{"formula": "Zn2CdSSe2", "sg": "Cm", "case": "(010) surface plane, 6.1-Å-thick slab", "xc": "HSE06+D3(BJ)", "calculated smallest direct gap [eV]": 2.834}
{"formula": "RuNi2Si6", "sg": "I4/mmm", "case": "(100) surface, 5.8 Å film", "xc": "DFT-PBEsol", "work function [eV]": 4.99}
{"formula": "SnIn3Au2", "sg": "R3m", "case": "(11-20) surface plane, 9.3-Å-thick slab", "xc": "DFT-PBEsol", "work function [eV]": 4.36}
{"formula": "Hf2CN", "sg": "P4/mmm", "xc": "DFT-PBE", "formation energy [eV per atom]": -1.45}
{"formula": "MoSeTe", "sg": "R3m", "xc": "HSE06@PBE", "calculated smallest direct gap [eV]": 1.816}
{"formula": "Hf2S2SeTe", "sg": "P3m1", "case": "Y substituting for Hf (6-fold site), 1 in 8", "xc": "optB88-vdW", "density of states within about 0.4 eV of the Fermi level [states/eV per atom]": 0.226}
{"formula": "CsLaS2", "sg": "R-3m", "case": "neutral S vacancy, under +2% of biaxial strain in the (0001) plane (on the ordered crystal's own axes), 28-atom cell", "xc": "DFT (r2SCAN)", "remark": "doubtful: the moment doesn't fit the electron count, so bands are partly filled on this k-mesh", "net spin moment of the cell [μB]": 0.799, "largest spin moment on one atom [μB]": 0.031}
{"formula": "montroydite (mercury monoxide)", "case": "P_O defect, 1-in-16 replacement", "xc": "DFT (LDA)", "remark": "doubtful: it includes the strain energy of another functional's geometry", "substitution energy [eV]": 2.36}